Calculated properties

Task: estimate the HSE result for delafossite palladium cobalt oxide (No. 166).
Answer: formation energy -1.04 eV/atom

Task: estimate the r²SCAN result for PbF2 (plumbous fluoride) (No. 225).
Answer: formation energy -2.56 eV/atom
Measurements on it find a formation enthalpy of -161.6 kcal/mol (β, 298 K).

Q: What does optB86b-vdW give for zircon-type cerium(III) vanadate?
A: The polycrystalline shear modulus G is 40.9 GPa, the Young's modulus of a randomly oriented polycrystal is 110 GPa, the ν_iso is 0.342, the C11 is 210 GPa, the C12 is 33.6 GPa and the C13 is 74.7 GPa.

Task: estimate the vdW-DF-cx result for C15 ZrFe2 (Fd-3m).
Answer: bulk elastic modulus 170 GPa
Experimentally, it has a bulk modulus of 148.2 GPa (C15 Laves, polycrystal, corrected for porosity, ultrasonic pulse-echo).